Computed values

At the r2SCAN+rVV10 level, the reaction N-H* + SiHMe3 → N-SiMe3* + H2 (first ligand exchange) on NH2/NH-terminated β-Si3N4(0001) (6.0 and 6.0 nm⁻², respectively) (1.50 nm² cell) shows a H···H distance at the TS (bond formation) of 1.29 Å, a TS bond length of the new Si-N bond of 1.86 Å, a TS bond length of the scissile N-H bond of 1.13 Å, a TS bond length of the scissile Si-H bond of 1.96 Å and a saddle-point imaginary-mode frequency (lower bound) of 633 cm^-1.